Calculated properties

Formula & Space group & System & Method & Remark & Result & experiment \\
\hline
Zn$_3$MgS$_3$Te & No. 6 & Li$_\text{Zn}$ defect (site 3 of 3), 4.17% Li substitution & HSE06 & - & theoretical width of the largest electronic gap close to E$_F$ 1.963 eV; theoretical electronic gap between occupied and empty levels 0.000 eV & - \\
HfSe$_3$ & No. 11 & Cu$_\text{Se}$ defect (site 1 of 3), 1 out of 24 & r²SCAN & doubtful: it includes the strain energy of another functional's geometry & energy of substitution 0.62 eV & - \\
PdSe$_6$Br$_2$ & No. 2 & Cl$_\text{Br}$ defect, 1 out of 6 & HSE06+D3(BJ) & - & theoretical width of the largest electronic gap close to E$_F$ 1.671 eV; theoretical electronic gap between occupied and empty levels 1.671 eV & - \\
Ni2InZn & I4/mmm & - & r²SCAN & - & average DOS within approximately ±0.4 eV of the Fermi level 0.538 states/eV per atom & - \\
Ta$_5$Si & No. 65 & - & OFR2 & doubtful: it includes the strain energy of another functional's geometry & enthalpy of formation -0.13 eV per atom & Ta5Si (phase not stated): formation enthalpy = -0.234 eV/atom (298 K) \\
Rh$_2$Cr & No. 139 & - & r²SCAN+rVV10 & - & average DOS within approximately ±0.2 eV of the Fermi level 0.911 states/eV per atom; mean Fermi velocity ⟨v$_F$⟩ 4.739 10⁵ m/s & - \\
PtNiSb4 & P2/m & (110) surface, 6.3 Å film & r²SCAN & - & valence band maximum below the vacuum level 4.70 eV & - \\
InBi$_2$Se$_4$I & No. 12 & Se$_\text{Bi}^{0}$ defect, 24-atom supercell, referenced to the pure elements & GGA-PBEsol & - & defect formation enthalpy ΔH$_f$ 2.01 eV & - \\
In$_2$Mg$_2$Ca$_2$Ba (11$\bar{2}$0) surface & No. 166 & film 7.6 angstroms in thickness & r²SCAN & - & mean nearest-neighbor separation 3.158 Å; slab thickness d between the centres of the outermost atoms 6.000 Å; shortest interatomic distance 2.934 Å & - \\
La$_8$Ge$_3$AsTe$_4$ & No. 166 & Cl$_\text{Te}$ defect (site 2 of 2), 1 out of 8 & GGA-PBEsol & - & average DOS within approximately ±0.4 eV of the Fermi level 0.313 states/eV per atom & - \\
Ni$_3$Fe$_2$Mn (110) surface & No. 38 & film 4.9 angstroms in thickness & GGA-PBEsol & - & vacuum work function 4.38 eV & - \\
TiMo3 & Cmmm & (100) surface, 9.4 Å film & HSE06 & - & vacuum work function 3.59 eV & - \\
Zn$_3$Cu$_2$Ta & No. 123 & V$_\text{Zn}^{0}$ defect (14-fold site), 24-atom host supercell & HSE06 & - & average DOS within approximately ±0.4 eV of the Fermi level 0.304 states/eV per atom & - \\
IrB (100) surface & No. 63 & film 4.0 angstroms in thickness & GGA-PBEsol & - & average DOS within approximately ±0.2 eV of the Fermi level 0.597 states/eV per atom & - \\
PbInTlHgBr$_4$ & No. 8 & - & evGW0@r²SCAN & - & theoretical VBM–CBM gap 2.57 eV & - \\
Hg$_2$Cd$_2$MgS$_5$ & No. 119 & - & OFR2 & - & m$_h$* (harmonic average over directions) 0.275 m₀ & - \\
RhSc$_4$Mg$_3$ (110) surface & No. 123 & film 9.2 angstroms in thickness & HSE06 & - & average DOS within approximately ±0.2 eV of the Fermi level 0.575 states/eV per atom; max. atomic spin moment m$_s$ 0.418 μ_B & - \\
NiZn$_2$MgO$_4$ & No. 65 & - & MACE-MPA-0 (machine-learned potential) & - & bulk modulus K 174 GPa & - \\
InGaSSe & P2/m & (100) surface, 14.2 Å film & LDA & - & vacuum work function 5.30 eV & - \\
Ni$_2$Ti$_4$P$_3$ & No. 38 & - & r²SCAN & - & enthalpy of formation -1.14 eV per atom & - \\
Cu$_2$TlCsCl$_4$ (010) surface & No. 23 & film 7.9 angstroms in thickness & LDA & - & valence band maximum below the vacuum level 5.98 eV & - \\
Zn$_4$TiZr & No. 216 & Ni$_\text{Zn}$ defect, 1 out of 16 & r²SCAN & - & energy of substitution 0.01 eV & - \\
Pt2BiSe3 & R-3m & Pb substituting for Bi, 1 in 4 & rev-vdW-DF2 & - & average DOS within approximately ±0.4 eV of the Fermi level 0.416 states/eV per atom & - \\
Ga$_4$PtRu$_3$ & No. 166 & Si$_\text{Ga}$ defect (14-fold site), 1 out of 16 & r²SCAN & - & unit-cell edge length a 4.248 Å; c 20.90 Å; average of the 14 shortest interatomic distances from the doping site 2.750 Å; relative change in mean atomic volume -0.503 % & - \\
Ca$_2$CdSbBi (100) surface & No. 36 & film 9.3 angstroms in thickness & HISS & - & theoretical min. direct gap 0.818 eV & - \\
Zr6CN2 & P-31m & neutral Zr vacancy, 27-atom cell, from the pure elements & GGA-PBEsol & - & defect formation enthalpy ΔH$_f$ 3.98 eV & - \\
NiCsI$_3$ (10$\bar{1}$0) surface & No. 194 & film 6.8 angstroms in thickness & HSE06 & not the ground state & surface energy γ 0.07 J m⁻² & - \\
Ga3Al3P4As2 & Pm & neutral Ga vacancy (next to 4 P), 24-atom cell, from the pure elements & r²SCAN & - & defect formation enthalpy ΔH$_f$ 4.75 eV & - \\
B2 AlNi & No. 221 & Cr$_\text{Ni}$ defect, 25% Cr substitution & OFR2 & doubtful: the average over energy may be far from the value at the Fermi level itself, and can even change the other way & average DOS within approximately ±0.4 eV of the Fermi level 0.624 states/eV per atom & - \\
MgPt2Al & P4/mmm & (110) surface, 4.1 Å film & HSE06 & - & theoretical VBM–CBM gap 0.00 eV & - \\
Ag2SnSTe2 & Cmc21 & - & GGA-PBEsol & - & enthalpy of formation -0.11 eV per atom & - \\
Pb2GeTe2Se & C2/c & - & HSE06 & doubtful: it includes the strain energy of another functional's geometry & enthalpy of mixing ΔH$_{mix}$ from the Immm end members Pb$_2$GeTe$_3$ and Pb$_2$GeSe$_3$ 5.446 meV/atom & - \\